Calculated properties

formula, symmetry, theory, result
HfZr2Mn9, No. 156, DFT (r2SCAN), mean Bader charge (Hf) 1.15 e; mean Bader charge (Zr) 1.23 e; mean Bader charge (Mn) -0.40 e
C8H8ClIO, No. 14, r2SCAN+rVV10, mean Bader charge (C) 0.04 e; mean Bader charge (H) 0.14 e; mean Bader charge (O) -1.21 e; mean Bader charge (I) 0.01 e; mean Bader charge (Cl) -0.27 e
Pd2Pt7GaSb2, No. 65, DFT (r2SCAN), mean Bader charge (Pd) -0.18 e; mean Bader charge (Pt) -0.33 e; mean Bader charge (Ga) 1.04 e; mean Bader charge (Sb) 0.82 e
AlCr5S8, No. 216, DFT (r2SCAN), mean Bader charge (Al) 2.33 e; mean Bader charge (Cr) 1.34 e; mean Bader charge (S) -1.13 e
AlCrGeO6, P42nm, r2SCAN+U, mean Bader charge (Al) 2.60 e; mean Bader charge (Cr) 2.23 e; mean Bader charge (Ge) 2.58 e; mean Bader charge (O) -1.23 e
KBaYBr6, P-31c, r2SCAN+rVV10, mean Bader charge (K) 0.86 e; mean Bader charge (Ba) 1.58 e; mean Bader charge (Y) 2.10 e; mean Bader charge (Br) -0.76 e
Li3PaSn2Te6, No. 12, r2SCAN+rVV10, mean Bader charge (Li) 0.90 e; mean Bader charge (Pa) 1.89 e; mean Bader charge (Sn) 0.76 e; mean Bader charge (Te) -1.02 e
YAu3Al3, No. 11, DFT (r2SCAN), mean Bader charge (Y) 1.73 e; mean Bader charge (Au) -2.25 e; mean Bader charge (Al) 1.67 e
ZnO2, Pa-3, DFT (r2SCAN), mean Bader charge (Zn) 1.39 e; mean Bader charge (O) -0.70 e
Sr2AlSiP, P21/m, r2SCAN+rVV10, mean Bader charge (Sr) 1.41 e; mean Bader charge (Al) 1.58 e; mean Bader charge (Si) -2.30 e; mean Bader charge (P) -2.10 e
Sr2LaGe6, No. 191, DFT (r2SCAN), mean Bader charge (Sr) 1.38 e; mean Bader charge (La) 1.50 e; mean Bader charge (Ge) -0.71 e
Ta4WMn, No. 123, DFT (r2SCAN), mean Bader charge (Ta) 0.36 e; mean Bader charge (W) -0.76 e; mean Bader charge (Mn) -0.68 e